Computed values

Formula; Symmetry; System; Theory; Remark; Surface energy [J/m²]
YCoAl (211) surface; Imma; -; r2SCAN; -; 1.3
RaPb2TeSe2 (12-32) surface; P-3m1; -; r2SCAN; -; 0.3
NiPt3Al6 (0001) surface; P3m1; spin polarisation off; r2SCAN; -; 1.6
Sr2Ir5Ga2; R-3m; (10-10) surface; r2SCAN; -; 1.7
SnNb2O7 (010) surface; C2/c; -; r2SCAN; -; 1.1
K3SbO (001) surface; P1; -; r2SCAN; may be polar; 0.3
OsSi4P4; P1; (010) surface; r2SCAN; may be polar; 1.5
ScZr5N6 (10-1) surface; C2/m; -; r2SCAN; -; 1.6
Si2AsH4 (021) surface; Fddd; -; r2SCAN; -; 0.3
Tm3Bi13O24 (-211) surface; P1; -; r2SCAN; -; 0.5
ordered Mg0.25Zn0.75Te (110) surface; P-43m; -; r²SCAN+rVV10; -; 0.4
Cu2CdGe3S8 (100) surface; P2; -; r2SCAN; -; 0.6
NiAl7 (331) surface; Fm-3m; spin polarisation off; r2SCAN; -; 1.1
Ru3Al2Si (100) surface; Cmmm; -; r2SCAN; -; 2.3
MgGeV2O8 (11-2) surface; C2/m; -; r2SCAN; -; 0.7
ordered BiSe0.5S1.5 (132) surface; Cmc2_1; -; r²SCAN+rVV10; -; 0.5
Tl3Sc5O12 (0001) surface; R-3; -; r2SCAN; -; 0.8
Sr3Ge2Te6 (01-12) surface; R-3c; -; r2SCAN; -; 0.2
BaGa12O19 (10-13) surface; P6_3mc; -; r2SCAN; may be polar; 1.8
ZrZn2Al (221) surface; P4/mmm; -; r2SCAN; -; 1.9
Cu2CdGe5S12 (105) surface; I-4; -; r2SCAN; may be polar; 0.5
MgZrCl6 (2-1-16) surface; P-31c; -; r²SCAN+rVV10; -; 0.2
AuHf3N2; P63/mmc; (10-12) surface; r2SCAN; -; 1.9
double perovskite Ca2MgTeO6 (11-1) surface; -; -; r2SCAN; -; 1.5